First-principles data

Formula  System  Method  Remark  Result
phosphosilicate glass with one P to eight Si (modelled as Si32P4O74)  one CO molecule  r²SCAN on r²SCAN+rVV10 geometries  not checked against measurements; the glass is a bond-switching model  solution energy at the lowest site (from the free gas, negative if bound, median over 5 cells) -0.06 eV
compacted amorphous SiO2  one Ar atom  r²SCAN+rVV10  not checked against measurements; the glass is a bond-switching model  solution energy at the lowest site (from the free gas, negative if bound, median over 5 cells) 0.03 eV; solution energy at the lowest site with zero-point energy (from the free gas, negative if bound, median over 5 cells) 0.05 eV
low-k organosilicate glass (SiCOH) with a 2:3 CH3:Si ratio (Si27C18O45H54 supercell)  one N2 molecule  r²SCAN+rVV10  not checked against measurements; the glass is a bond-switching model  solution energy at the lowest site (from the free gas, negative if bound, median over 5 cells) -0.24 eV; solution energy at the lowest site with zero-point energy (from the free gas, negative if bound, median over 5 cells) -0.21 eV
CH2-bridged OSG (SiCOH) with CH2 at 25% of the bridging sites (modeled as Si32C16O48H32)  one H2 molecule  rev-vdW-DF2 on r²SCAN+rVV10 geometries  not checked against measurements; the glass is a bond-switching model  solution energy at the lowest site (from the free gas, negative if bound, median over 5 cells) -0.13 eV
amorphous SiCN:H with a hydrogen content of 21 at.% (simulation cell Si46N32C26H28)  one CO2 molecule  rev-vdW-DF2 on r²SCAN+rVV10 geometries  not checked against measurements; the glass is a bond-switching model; for the intact gas, which may also react with the glass; in some cells counted from a lower form of the glass  solution energy at the lowest site (from the free gas, negative if bound, median over 5 cells) -0.35 eV